When Mn8Ge [#139] is calculated with LDA, the density of states within about 0.2 eV of the Fermi energy is 1.201 states/eV per atom.
When TiCa2S2Se2 [#139] (on the lattice of Ca2HfS2Se2) is calculated with r2SCAN+rVV10, the density of states within about 0.2 eV of the Fermi energy is 0.154 states/eV per atom.
We ran LDA on Sr2Cu2Al [R-3m] (+2.4% biaxial strain in the (0001) plane) and found that its density of states within about 0.2 eV of the Fermi energy is 0.672 states/eV per atom.
We ran LDA on Al4Ni2CoNb [#123] and found that its density of states within about 0.2 eV of the Fermi energy is 0.482 states/eV per atom, its spin polarization ratio near the Fermi energy is -7.32 % and its maximum local spin moment is 0.685 μB.
When Cd3GeTe4 [#221] is calculated with rMS-RPBEl, the density of states within about 0.2 eV of the Fermi energy is 0.339 states/eV per atom.
We ran rVV10 on VBSe [#166] (on the lattice of NbBSe) and found that its density of states within about 0.2 eV of the Fermi energy is 0.365 states/eV per atom.
When MgZrAu [P4/nmm] is calculated with PBEsol, the density of states within about 0.2 eV of the Fermi energy is 0.351 states/eV per atom, the polycrystalline shear modulus in the Voigt-Reuss-Hill approximation is 40.67 GPa, the VRH-averaged elastic modulus E is 103.3 GPa, the second-order elastic constant C11 is 127.7 GPa, the second-order elastic constant C12 is 63.92 GPa and the second-order elastic constant C13 is 60.81 GPa.
When ScMn2P2 [I4/mmm] is calculated with optB88-vdW, the density of states within about 0.2 eV of the Fermi energy is 0.795 states/eV per atom, the spin polarization ratio near the Fermi energy is -28.36 % and the maximum local spin moment is 0.651 μB.
When Pd3In [Pm-3m] (+1.6% uniaxial strain along [111]) is calculated with PBEsol, the density of states within about 0.2 eV of the Fermi energy is 0.827 states/eV per atom, the average Fermi velocity is 3.516 10⁵ m/s, the E_strain is 2.249 meV atom⁻¹ and the uniaxial stress (tension positive) is 3.045 GPa.
When CrCu5 [Cmmm] is calculated with r²SCAN, the density of states within about 0.2 eV of the Fermi energy is 0.398 states/eV per atom, the spin polarization ratio near the Fermi energy is -6.47 % and the maximum local spin moment is 3.594 μB.
When Ga5CoLu [#123] is calculated with PBEsol, the density of states within about 0.2 eV of the Fermi energy is 0.274 states/eV per atom.
When Ni3Mn3Fe [#160] is calculated with r²SCAN (remark: doubtful: a missing or small moment may come from starting with too little spin, or none), the density of states within about 0.2 eV of the Fermi energy is 1.433 states/eV per atom.
When InMgRbTe2 [#67] is calculated with vdW-DF3-opt2, the density of states within about 0.2 eV of the Fermi energy is 0.219 states/eV per atom.
We ran BEEF-vdW on Sn3NiRu2 [#65] (on the lattice of Fe2NiSn3) and found that its density of states within about 0.2 eV of the Fermi energy is 0.652 states/eV per atom and its maximum local spin moment is 0.566 μB.
When Ni2PdLu3 [#123] (+2% biaxial strain in the (100) plane, other dimensions held) is calculated with HSE06, the density of states within about 0.2 eV of the Fermi energy is 0.496 states/eV per atom, the E_strain is 10.88 meV atom⁻¹ and the mean in-plane normal stress in the tension-positive convention is 4.507 GPa.
When Al3Rh4Sc [#166] (on the lattice of ScRh4Ga3) is calculated with LDA, the density of states within about 0.2 eV of the Fermi energy is 0.284 states/eV per atom.
When Pt2CoSc3 [#123] is calculated with PBEsol+SOC, the density of states within about 0.2 eV of the Fermi energy is 0.598 states/eV per atom, the maximum local spin moment is 0.582 μB and the largest orbital moment magnitude on any atom is 0.039 μB.
We ran r²SCAN on VPtS4 [P2/m] and found that its density of states within about 0.2 eV of the Fermi energy is 0.417 states/eV per atom, its spin polarization ratio near the Fermi energy is 67.31 % and its maximum local spin moment is 1.299 μB.
We ran r²SCAN on GaMo2C MAX phase [#194] (+2.25% shear strain between [1-100] and [11-20]) and found that its density of states within about 0.2 eV of the Fermi energy is 0.538 states/eV per atom, its E_strain is 2.160 meV atom⁻¹ and its τ is 2.327 GPa.
When PdV5 [#123] (-0.8% biaxial strain in the (001) plane) is calculated with r²SCAN, the density of states within about 0.2 eV of the Fermi energy is 1.016 states/eV per atom, the E_strain is 1.708 meV atom⁻¹ and the mean in-plane normal stress in the tension-positive convention is -2.405 GPa.
When CoMoTiNb [#99] is calculated with r²SCAN, the density of states within about 0.2 eV of the Fermi energy is 0.779 states/eV per atom and the average Fermi velocity is 2.428 10⁵ m/s.
When LiCu2Au [#119] (on the lattice of AuCu2Mg) is calculated with r²SCAN, the density of states within about 0.2 eV of the Fermi energy is 0.275 states/eV per atom and the average Fermi velocity is 9.779 10⁵ m/s.
We ran LDA on Mn2LaBaS5 [#123] (+1.5% biaxial strain in the (001) plane) and found that its density of states within about 0.2 eV of the Fermi energy is 0.483 states/eV per atom, its spin polarization ratio near the Fermi energy is -25.40 %, its maximum local spin moment is 2.882 μB, its spin-orbit-induced magnetic anisotropy energy (positive for an easy axis) is -0.019 meV atom⁻¹, its E_MCA/V (easy axis positive) is -0.151 MJ/m³ and its orbital magnetic moment of the most magnetic element is 0.022 μB.
When Al4Ag5 [#2] is calculated with PBEsol, the density of states within about 0.2 eV of the Fermi energy is 0.207 states/eV per atom.